First-principles data

compound & symmetry & functional & density of states within about 0.2 eV of the Fermi level [states/eV per atom] & shear modulus (Hill average) [GPa] & Young's modulus (Hill average) [GPa] & elastic constant C11 [GPa] & elastic constant C12 [GPa] & elastic constant C13 [GPa] \\
\hline
Fe1 Pd2 Sc4 Zn1 & R$\bar{3}$m & r2SCAN & 0.561 & 45.88 & 120.8 & 171.5 & 85.32 & 76.44 \\